Calculations on diffusion of the Si self-interstitial along the coincidence interface of Si-terminated NiSi2(111) with N-terminated TiN(111) (7:12 supercell match, relative rotation 10.9°, with the strain (-2.8% and -2.8%) applied to TiN) with RPBE (remark: the same calculation in r2SCAN missed its lab check; an idealized interface; the defect's lowest form includes an antisite, and might come apart) yield an energy change on moving the defect from bulk NiSi2 to the boundary (negative if energetically favourable) of -3.33 eV.
With r2SCAN, we obtain for diffusion of the interstitial H along the Σ11 (113)[1-10] symmetric tilt grain boundary in fluorite NiSi2 (remark: not checked against measurements) an energy change on moving the defect from bulk NiSi2 to the boundary (negative if energetically favourable) of -1.21 eV.